Simulation summary

[r²SCAN ΔSCF on r²SCAN+rVV10 geometries] fluorinated m-HfO2(-111) at a coverage of 18.3 F atoms nm⁻², surface Hf atom (bonded to 3 O and 4 F, and to Cl of the adsorbate; 2.0 Å below the adsorbate-free surface's top heavy atom) beside intact adsorbed ZrCl4, adsorption density 0.76 nm⁻² (remark: its lab check passed, but had no case like this; the surface is metastable, as it has a lower form; partly dissociated, with a bond stretched by over 18%; less sure, as electrons probably drifted into a level that the hole pulls down; less sure for a transition metal in a compound): XPS chemical shift of Hf 4f7/2 from the substrate component = 0.99 eV, core-hole screening contribution to the Hf 4f7/2 BE shift relative to the substrate signal = 0.07 eV